Calculated properties

Formula; Space group; Case; experiment; Functional; Result
layered LiRhO2; R-3m; (10-14) surface; -; band alignment in G0W0 (on r²SCAN's bands); "ionisation energy by G0W0 5.29 eV; electron affinity by G0W0 2.13 eV"
Li2TiO3; C2/m; (10-1) surface; -; band alignment in G0W0 (on r²SCAN's bands); "ionisation energy by G0W0 7.45 eV; electron affinity by G0W0 at the most stable face 2.20 eV"
TiTa2O7; I-4m2; (100)-oriented surface; -; band alignment in G0W0 (on r²SCAN's bands); "ionisation energy by G0W0 7.99 eV; electron affinity by G0W0 at the most stable face 4.67 eV"
CsPb2Cl9; P63/mmc; (0001) surface; -; band alignment in G0W0 (on r²SCAN's bands); "ionisation energy by G0W0 9.92 eV; electron affinity by G0W0 at the most stable face 6.48 eV"
Na2PbCl6; P312; (0001)-oriented surface; -; band alignment in G0W0 (on r²SCAN's bands); "ionisation energy by G0W0 10.11 eV; electron affinity by G0W0 at the most stable face 6.36 eV"
TaS2Br2; P-1; (001) surface; -; band alignment in G0W0 (on r²SCAN's bands); "ionisation energy by G0W0 6.29 eV; electron affinity by G0W0 3.44 eV"
Tl3AlSe4; I-42m; (110) surface; -; band alignment in G0W0 (on r²SCAN's bands); "ionisation energy by G0W0 5.27 eV; electron affinity by G0W0 at the most stable face 3.66 eV"
VBO4; I-4; (100)-oriented surface; -; band alignment in G0W0 (on r²SCAN's bands); "ionisation energy by G0W0 10.31 eV; electron affinity by G0W0 at the most stable face 4.98 eV"
PbSi2O6; C2/c; (110)-oriented surface; -; band alignment in G0W0 (on r²SCAN's bands); "ionisation energy by G0W0 9.30 eV; electron affinity by G0W0 at the most stable face 5.22 eV"
AuPS4; C2; (001)-oriented surface; -; band alignment in G0W0 (on r²SCAN's bands); "ionisation energy by G0W0 6.94 eV; electron affinity by G0W0 at the most stable face 5.27 eV"
InGaS3; P-3m1; (0001)-oriented surface; -; band alignment in G0W0 (on r²SCAN's bands); "ionisation energy by G0W0 6.27 eV; electron affinity by G0W0 at the most stable face 4.28 eV"
BiHgO2Cl; R-3m; (0001)-oriented surface; -; band alignment in G0W0 (on r²SCAN's bands); "ionisation energy by G0W0 8.76 eV; electron affinity by G0W0 5.41 eV"
Li2BaTiS4; I-42m; (100) surface; -; band alignment in G0W0 (on r²SCAN's bands); "ionisation energy by G0W0 7.64 eV; electron affinity by G0W0 at the most stable face 3.86 eV"
BiGaS3; Ama2; (010) surface; -; band alignment in G0W0 (on r²SCAN's bands); "ionisation energy by G0W0 7.18 eV; electron affinity by G0W0 at the most stable face 4.55 eV"
TlSbO2; C2/c; (010)-oriented surface; -; band alignment in G0W0 (on r²SCAN's bands); "ionisation energy by G0W0 5.54 eV; electron affinity by G0W0 3.16 eV"
ReSbO6; R-3; (01-12) surface; -; band alignment in G0W0 (on r²SCAN's bands); "ionisation energy by G0W0 9.02 eV; electron affinity by G0W0 at the most stable face 5.99 eV"
NaInGeO4; Pnma; (010)-oriented surface; -; band alignment in G0W0 (on r²SCAN's bands); "ionisation energy by G0W0 8.31 eV; electron affinity by G0W0 at the most stable face 3.38 eV"
AuThNTe; P4/nmm; (001)-oriented surface; -; band alignment in G0W0 (on r²SCAN's bands); "ionisation energy by G0W0 5.37 eV; electron affinity by G0W0 at the most stable face 4.02 eV"
Ba3In2O5Cl2; I4/mmm; (001) surface; -; band alignment in G0W0 (on r²SCAN's bands); "ionisation energy by G0W0 6.56 eV; electron affinity by G0W0 at the most stable face 3.12 eV"
ZnCl2; R-3m; (0001)-oriented surface; -; band alignment in G0W0 (on r²SCAN's bands); "ionisation energy by G0W0 9.61 eV; electron affinity by G0W0 at the most stable face 2.86 eV"
GaAlS3; P-3m1; (0001) surface; -; band alignment in G0W0 (on r²SCAN's bands); "ionisation energy by G0W0 8.60 eV; electron affinity by G0W0 5.24 eV"
ScInSeBr2; Pnma; (101)-oriented surface; -; band alignment in G0W0 (on r²SCAN's bands); "ionisation energy by G0W0 6.95 eV; electron affinity by G0W0 at the most stable face 4.11 eV"
SbOCl; P4/nmm; (001) surface; -; band alignment in G0W0 (on r²SCAN's bands); "ionisation energy by G0W0 8.07 eV; electron affinity by G0W0 at the most stable face 4.97 eV"
LiSO3Cl; C2/m; (001)-oriented surface; -; band alignment in G0W0 (on r²SCAN's bands); "ionisation energy by G0W0 10.06 eV; electron affinity by G0W0 at the most stable face 1.34 eV"
Zn3WCl12; P-31m; (0001) surface; -; band alignment in G0W0 (on r²SCAN's bands); "ionisation energy by G0W0 9.13 eV; electron affinity by G0W0 at the most stable face 5.65 eV"
LiTiON; Pmmn; (001) surface; -; band alignment in G0W0 (on r²SCAN's bands); "ionisation energy by G0W0 4.96 eV; electron affinity by G0W0 at the most stable face 2.70 eV"
monoclinic ZnMoO4; -; (010)-oriented surface; -; band alignment in G0W0 (on r²SCAN's bands); "ionisation energy by G0W0 8.08 eV; electron affinity by G0W0 at the most stable face 4.50 eV"
ordered SnTe0.25Se0.75; Pm; (102)-oriented surface; -; band alignment in G0W0 (on r²SCAN's bands); "ionisation energy by G0W0 5.40 eV; electron affinity by G0W0 at the most stable face 4.61 eV"
defect chalcopyrite ZnGa2S4; I-4; (100)-oriented surface; -; band alignment in G0W0 (on r²SCAN's bands); "ionisation energy by G0W0 8.38 eV; electron affinity by G0W0 at the most stable face 4.34 eV"
WO3; P63cm; (10-10) surface; WO3 (P21/c): electron affinity = 6.4 eV; band alignment in G0W0 (on r²SCAN's bands); "ionisation energy by G0W0 9.47 eV; electron affinity by G0W0 at the most stable face 5.96 eV"
Ga2O3; I4/mmm; (110)-oriented surface; Ga2O3 (C2/m): electron affinity = 4 eV (approximate); band alignment in G0W0 (on r²SCAN's bands); "ionisation energy by G0W0 7.66 eV; electron affinity by G0W0 at the most stable face 4.49 eV"
InCrO4Cl; C2/m; (20-1)-oriented surface; -; band alignment in G0W0 (on r²SCAN's bands); "ionisation energy by G0W0 9.37 eV; electron affinity by G0W0 at the most stable face 4.95 eV"